First-principles data

According to PBEsol on HSE06 geometries, a substitutional Zn impurity neighboring H at an interstitial site in diamond cubic silicon (charge 0, spin 1/2, about C1 symmetry, nucleus: Si with 3 Si at 2.32 to 2.35 Å and 1 Zn at 2.39 Å, with the most spin) (remark: probably depends on the cell's size; the isotropic part lacks core polarization) has a ²⁹Si isotropic hf coupling (Axx + Ayy + Azz)/3 of -29.5 MHz and an axial spin-dipolar term b of the ²⁹Si A-tensor (A∥ = a_iso + 2b) of -14.3 MHz.